{"compound": "gas-phase dissociative ionization e⁻ + TiF4(PMe3) → TiF3(PMe3)⁺ + F + 2 e⁻", "method": "B2GP-PLYP-D3(BJ)//ωB97X-D3(BJ)", "remark": "not checked against measurements", "thermochemical threshold at 0 K [eV]": 11.81}
{"compound": "the gas-phase dissociative electron attachment e⁻ + ZrCl(NH2)3 → ZrCl(NH2)2 + NH2⁻", "method": "PBE0-D3(BJ)//ωB97X-D3(BJ)", "remark": "not checked against measurements", "thermochemical threshold at 0 K [eV]": 3.59}
{"compound": "gas-phase dissociative ionization e⁻ + GeMe3(CH2Ph) → GeMe3 + CH2Ph⁺ + 2 e⁻", "method": "r²SCAN-D4//ωB97X-D3(BJ)", "remark": "not checked against measurements", "thermochemical threshold at 0 K [eV]": 10.03}
{"compound": "gas-phase ion-pair formation e⁻ + Cu(acac)(NCMe) → Cu(acac)⁻ + MeCN⁺ + e⁻", "system": "NCMe: acetonitrile, acac: acetylacetonato", "method": "r²SCAN-D4//ωB97X-D3(BJ)", "remark": "not checked against measurements", "thermochemical threshold at 0 K [eV]": 12.64}
{"compound": "the gas-phase ion-pair formation e⁻ + SiH3OO → O2⁻ + SiH3⁺ + e⁻", "system": "parent molecule: silylperoxyl radical", "method": "CCSD(T)//ωB97X-D3(BJ)", "remark": "not checked against measurements", "thermochemical threshold at 0 K [eV]": 9.79}
{"compound": "gas-phase DEA pathway from HOCO to the fragment anion OH⁻ and its neutral counterpart CO", "system": "parent molecule: hydroxyformyl radical", "method": "PBE0-D3(BJ)//ωB97X-D3(BJ)", "remark": "not checked against measurements", "thermochemical threshold at 0 K [eV]": -0.19}
{"compound": "the gas-phase dissociative ionization e⁻ + ZnCl(dmp) → ZnCl⁺ + dmp + 2 e⁻", "system": "dmp: 3-dimethylaminopropyl", "method": "r²SCAN-D4//ωB97X-D3(BJ)", "remark": "not checked against measurements", "thermochemical threshold at 0 K [eV]": 12.52}
{"compound": "the gas-phase dissociative ionization e⁻ + Cr(CO)6 → Cr(CO)5 + CO⁺ + 2 e⁻", "method": "PBE0-D3(BJ)//ωB97X-D3(BJ)", "thermochemical threshold at 0 K [eV]": 15.85}
{"compound": "gas-phase dissociative ionization e⁻ + MoCp2(OMe)2 → MoCp2(OMe) + OCH3⁺ (rearranged) + 2 e⁻", "method": "B2GP-PLYP-D3(BJ)//ωB97X-D3(BJ)", "remark": "not checked against measurements", "thermochemical threshold at 0 K [eV]": 9.71}
{"compound": "gas-phase EI fragmentation PtBr(CO) + e⁻ → [Pt(CO)]⁺ + Br + 2e⁻", "method": "PBE0-D3(BJ)//ωB97X-D3(BJ)", "remark": "not checked against measurements", "thermochemical threshold at 0 K [eV]": 11.90}
{"compound": "gas-phase ion-pair formation e⁻ + TiCl4(PMe3) → TiCl3(PMe3)⁺ + Cl⁻ + e⁻", "method": "B2GP-PLYP-D3(BJ)//ωB97X-D3(BJ)", "remark": "not checked against measurements", "thermochemical threshold at 0 K [eV]": 6.58}
{"compound": "F⁺ fragment ion production via e⁻ + BF(OH2) → B(OH2) + F⁺ + 2e⁻ in the gas phase", "method": "CCSD(T)//ωB97X-D3(BJ)", "remark": "not checked against measurements; the neutral has a lower form", "thermochemical threshold at 0 K [eV]": 24.98}
{"compound": "the gas-phase dissociative ionization e⁻ + Ti(CH2SiMe3)Cl3 → Ti(CH2SiMe3)Cl2⁺ (rearranged) + Cl + 2 e⁻", "method": "B2GP-PLYP-D3(BJ)//ωB97X-D3(BJ)", "remark": "not checked against measurements", "thermochemical threshold at 0 K [eV]": 10.91}
{"compound": "the gas-phase dissociative electron attachment e⁻ + BiMe2 → BiMe + CH3⁻", "method": "B2GP-PLYP-D3(BJ)//ωB97X-D3(BJ)", "remark": "not checked against measurements", "thermochemical threshold at 0 K [eV]": 1.78}
{"compound": "gas-phase dissociative ionization e⁻ + WOCl4(PMe3) → WCl4(PMe3)⁺ + O + 2 e⁻", "method": "ωB97M-V//ωB97X-D3(BJ)", "remark": "not checked against measurements", "thermochemical threshold at 0 K [eV]": 12.77}
{"compound": "reaction IrO2I(g) + e⁻ → IrOI(g) + O⁻(g)", "method": "CCSD(T)//ωB97X-D3(BJ)", "remark": "not checked against measurements; some of this molecule's thresholds have a large triples correction; includes a large, rough spin-orbit shift; a ground state's spin is unsure", "thermochemical threshold at 0 K [eV]": 3.91}